{"compound": "monoclinic NaLi2F3", "space_group": "P2/m, #10", "system": "-0.5% (010) biaxial strain", "method": "DFT-PBEsol", "total energy per atom referenced to zero strain [meV per atom]": 0.375, "average in-plane normal stress (+ tensile, − compressive) [GPa]": -0.658}
{"compound": "cubic InSn3", "space_group": "Fm-3m, #225", "system": "+1.6% axial strain along [111] at fixed cross-section", "method": "MACE-MPA-0 (machine-learned potential)", "total energy per atom referenced to zero strain [meV per atom]": 1.275, "uniaxial tensile stress (negative in compression) [GPa]": 0.906}
{"compound": "cubic cesium thallium trichloride", "space_group": "Fm-3m, #225", "system": "+2% axial strain along [110] at fixed cross-section", "method": "PET-OMAD-S (machine-learned potential)", "total energy per atom referenced to zero strain [meV per atom]": 1.099, "uniaxial tensile stress (negative in compression) [GPa]": 0.491}
{"compound": "orthorhombic Si5C3Ge2", "space_group": "Imm2, #44", "system": "+2% (001) biaxial strain", "method": "DFT-r2SCAN", "remark": "doubtful", "total energy per atom referenced to zero strain [meV per atom]": 7.262}
{"compound": "monoclinic PdNi3Sn4", "space_group": "Pm, #6", "system": "+1% (100) biaxial strain", "method": "DFT-PBEsol", "remark": "doubtful", "total energy per atom referenced to zero strain [meV per atom]": 0.955}
{"compound": "indium(II) sulfide", "system": "2D slab, uniaxial ΔL/L0 = +0.8% along the in-plane direction orthogonal to a shortest lattice vector", "method": "DFT (LDA)", "total energy per atom referenced to zero strain [meV per atom]": 0.365, "in-plane uniaxial stress (+ tensile, − compressive) [N/m]": 0.469}
{"compound": "Ge3Si5", "space_group": "Cm", "system": "+1.5% biaxial strain in the (100) plane", "method": "GFN1-xTB (tight binding)", "total energy per atom referenced to zero strain [meV per atom]": 4.778, "average in-plane normal stress (+ tensile, − compressive) [GPa]": 2.095}
{"compound": "HfZrO3Te", "system": "2D slab, uniaxial strain of +2% parallel to the shortest primitive vector", "method": "PET-MAD-S 1.6 (machine-learned potential)", "total energy per atom referenced to zero strain [meV per atom]": 3.002, "in-plane uniaxial stress (+ tensile, − compressive) [N/m]": 2.243}
{"compound": "Cu2InAlTe4", "space_group": "I-4", "system": "-2.4% uniaxial strain along [110]", "method": "DFT (LDA)", "remark": "doubtful: it includes the strain energy of another functional's geometry", "total energy per atom referenced to zero strain [meV per atom]": 1.371}
{"compound": "rhombohedral B2NP", "space_group": "R3m, #160", "system": "+2% (0001) biaxial strain, out-of-plane dimension fixed", "method": "PET-MAD-S 1.6 (machine-learned potential)", "total energy per atom referenced to zero strain [meV per atom]": 10.60, "average in-plane normal stress (+ tensile, − compressive) [GPa]": 9.447}
{"compound": "β-gallia", "system": "+1.2% (001) biaxial strain", "method": "MACE-MPA-0+D3(BJ) (machine-learned potential)", "total energy per atom referenced to zero strain [meV per atom]": 3.068, "average in-plane normal stress (+ tensile, − compressive) [GPa]": 3.775}
{"compound": "rhombohedral In5P4As", "space_group": "R3m, #160", "system": "+6.75% shear, axes [0001] and [1-100]", "method": "DFT-PBEsol", "total energy per atom referenced to zero strain [meV per atom]": 9.656, "tangential stress [GPa]": 1.727}
{"compound": "rock-salt hafnium monocarbide", "system": "-0.5% (001) biaxial strain", "method": "SevenNet-0 (machine-learned potential)", "total energy per atom referenced to zero strain [meV per atom]": 1.209, "average in-plane normal stress (+ tensile, − compressive) [GPa]": -3.121}
{"compound": "HfTaNbN3", "space_group": "Imm2", "system": "+2.4% uniaxial strain along [001]", "method": "PET-OMat-S (machine-learned potential)", "total energy per atom referenced to zero strain [meV per atom]": 5.234, "uniaxial tensile stress (negative in compression) [GPa]": 6.037}
{"compound": "MgZnO2", "space_group": "P3m1", "system": "+1.6% biaxial strain in the (0001) plane, other dimensions held", "method": "MACE-MPA-0 (machine-learned potential)", "total energy per atom referenced to zero strain [meV per atom]": 5.754, "average in-plane normal stress (+ tensile, − compressive) [GPa]": 4.422}
{"compound": "rhombohedral Al7Te10", "space_group": "R32, #155", "system": "-1% (10-10) biaxial strain", "method": "PET-OMat-S (machine-learned potential)", "total energy per atom referenced to zero strain [meV per atom]": 0.877, "average in-plane normal stress (+ tensile, − compressive) [GPa]": -0.408}
{"compound": "WMoS4", "system": "sheet, +1% uniaxial strain in its plane, at right angles to a shortest lattice vector", "method": "Stillinger-Weber (force field)", "total energy per atom referenced to zero strain [meV per atom]": 0.955, "in-plane uniaxial stress (+ tensile, − compressive) [N/m]": 1.081}
{"compound": "tetragonal CuZrWO6", "space_group": "P42nm, #102", "system": "+2% (110) biaxial strain, out-of-plane dimension fixed", "method": "PET-OMat-S (machine-learned potential)", "total energy per atom referenced to zero strain [meV per atom]": 10.07, "average in-plane normal stress (+ tensile, − compressive) [GPa]": 6.239}
{"compound": "orthorhombic Ag6GaBi", "space_group": "Pmm2, #25", "system": "-0.75% (001) biaxial strain", "method": "SevenNet-0 (machine-learned potential)", "total energy per atom referenced to zero strain [meV per atom]": 0.362, "average in-plane normal stress (+ tensile, − compressive) [GPa]": -0.400}
{"compound": "Sb2S3", "space_group": "R-3m", "system": "+1.5% biaxial strain in the (0001) plane", "method": "r2SCAN+D4", "total energy per atom referenced to zero strain [meV per atom]": 3.770, "average in-plane normal stress (+ tensile, − compressive) [GPa]": 1.647}
{"compound": "monoclinic Sn2Ge2SSe3", "space_group": "Pm, #6", "system": "-3% (001) biaxial strain, out-of-plane dimension fixed", "method": "rev-vdW-DF2", "total energy per atom referenced to zero strain [meV per atom]": 14.50, "average in-plane normal stress (+ tensile, − compressive) [GPa]": -3.038}
{"compound": "rhombohedral ZrNbCN", "space_group": "R3m, #160", "system": "+1% (0001) biaxial strain", "method": "PET-OMat-S (machine-learned potential)", "total energy per atom referenced to zero strain [meV per atom]": 3.712, "average in-plane normal stress (+ tensile, − compressive) [GPa]": 4.770}
{"compound": "3R-molybdenum(IV) sulfide", "system": "ε_[11-20] = +3.6%, uniaxial", "method": "PET-OMat-S+D3(BJ) (machine-learned potential)", "total energy per atom referenced to zero strain [meV per atom]": 12.08, "uniaxial tensile stress (negative in compression) [GPa]": 6.072}
{"compound": "hexagonal LaPt5", "space_group": "P6/mmm, #191", "system": "ε_[1-100] = +1.6%, uniaxial", "method": "DFT-PBEsol", "total energy per atom referenced to zero strain [meV per atom]": 2.818, "uniaxial tensile stress (negative in compression) [GPa]": 3.086}
{"compound": "Ba3PbNb2O9", "space_group": "P63/mmc", "system": "+1% biaxial strain in the (0001) plane", "method": "DFT-PBEsol", "total energy per atom referenced to zero strain [meV per atom]": 1.580, "average in-plane normal stress (+ tensile, − compressive) [GPa]": 1.608}
{"compound": "Mg3Zn5O8", "space_group": "P3m1", "system": "+3% uniaxial strain along [1-100], other dimensions held", "method": "SevenNet-0 (machine-learned potential)", "total energy per atom referenced to zero strain [meV per atom]": 6.341, "uniaxial tensile stress (negative in compression) [GPa]": 5.447}
{"compound": "cubic MgAg2In", "space_group": "Fm-3m, #225", "system": "-4.5% axial strain along [111] at fixed cross-section", "method": "PBE+D3", "remark": "doubtful", "total energy per atom referenced to zero strain [meV per atom]": 17.94}
{"compound": "monoclinic NbW2Mo3", "space_group": "C2/m, #12", "system": "+1.6% (001) biaxial strain", "method": "PET-MAD-S 1.6 (machine-learned potential)", "total energy per atom referenced to zero strain [meV per atom]": 8.699, "average in-plane normal stress (+ tensile, − compressive) [GPa]": 5.331}
{"compound": "GaAl3N4", "space_group": "P-43m", "system": "-2% biaxial strain in the (001) plane", "method": "MACE-MPA-0 (machine-learned potential)", "total energy per atom referenced to zero strain [meV per atom]": 7.774, "average in-plane normal stress (+ tensile, − compressive) [GPa]": -5.865}
{"compound": "GeSi2", "space_group": "C2/m", "system": "+3% uniaxial strain along [100]", "method": "GFN1-xTB (tight binding)", "total energy per atom referenced to zero strain [meV per atom]": 6.316, "uniaxial tensile stress (negative in compression) [GPa]": 2.938}
{"compound": "rock-salt muriate of potash", "space_group": "Fm-3m, #225", "system": "-2.4% (001) biaxial strain", "method": "MACE-MPA-0 (machine-learned potential)", "total energy per atom referenced to zero strain [meV per atom]": 4.700, "average in-plane normal stress (+ tensile, − compressive) [GPa]": -1.024}
{"compound": "monoclinic SnGeSi6", "space_group": "Cm, #8", "system": "+1.6% (010) biaxial strain, out-of-plane dimension fixed", "method": "GFN1-xTB (tight binding)", "total energy per atom referenced to zero strain [meV per atom]": 6.663, "average in-plane normal stress (+ tensile, − compressive) [GPa]": 2.742}